First-principles data

With transition-state theory on ωB97M-V//r²SCAN+rVV10, we obtain for the reaction O-H* + HfCp(NMe2)3 → O-Hf(C5H5)(NMe2)2* + HNMe2 (HfCp(NMe2)3 = (cyclopentadienyl)tris(dimethylamido)hafnium) at a full inhibitor layer of pivalic acid (bound by tBuCOOH + OH* → C5H9O2* + H2O; 2.8 per nm²), less one molecule per cell, on a-SiO$_{2}$ slab with 4.1 surface OH per nm² (1.45 nm² surface unit cell, gas-phase pressure of 10 Pa) (remark: not checked against measurements; an unconfirmed saddle; one patch of a glass that a learned potential made; the separated products may be too high; the slab has a lower form; with estimated vibrations) a log10 of the net rate per site in s⁻¹, ignoring competing reactions (150 °C) of -0.8, a log10 of the net rate per site in s⁻¹, ignoring competing reactions (250 °C) of -1.6 and a log10 of the net rate per site in s⁻¹, ignoring competing reactions (350 °C) of -2.1.

With transition-state theory on optB88-vdW//r²SCAN+rVV10, we obtain for the reaction O-H* + RuCp2 → O-Ru(C5H5)* + CpH (RuCp2 = bis(cyclopentadienyl)ruthenium) on β-Si3N4(0001) with 6.0 OH and 6.0 NH per nm² (1.50 nm² cell, gas at 10 Pa) (remark: r2SCAN+rVV10 missed its lab check on sticking probabilities; the slab has a lower form) a log10 of the net rate per site in s⁻¹, ignoring competing reactions (150 °C) of -15.2, a log10 of the net rate per site in s⁻¹, ignoring competing reactions (250 °C) of -11.3, a log10 of the net rate per site in s⁻¹, ignoring competing reactions (350 °C) of -8.7 and a log10 of the net rate per site in s⁻¹, ignoring competing reactions (450 °C) of -7.1.